First-principles data

| crystal | space group | functional | remark | excess enthalpy over a mechanical mixture of Cmce ScSeO and Cmce LaSeO [meV per atom] |
|---|---|---|---|---|
| La1 O4 Sc3 Se4 | C2, monoclinic | MACE-MPA-0 (machine-learned potential) | doubtful: the cell and its end members may not have kept one structure | 18.65 |